Calculated properties

Task: estimate the HSE12 result for Ge4SeTe3 in Cm (-3.6% biaxial strain in the (001) plane).
Answer: calculated direct band gap 1.081 eV